Computed values

Q: What does HSE06@PBE give for LaNbSe4 (#88) (-1% equibiaxial strain in (001))?
A: The calculated band gap is 1.79 eV.

Task: estimate the PBE result for ordered InGa0.5Al0.5S3 (#146).
Answer: calculated band gap 0.71 eV